Simulation summary

OFR2 gives orthorhombic B<sub>2</sub>CoFe in Pmc2<sub>1</sub>, orthorhombic (remark: doubtful: it includes the strain energy of another functional's geometry) a mixing energy relative to FeB and CoB in the Pnma structure of 13.36 meV/atom.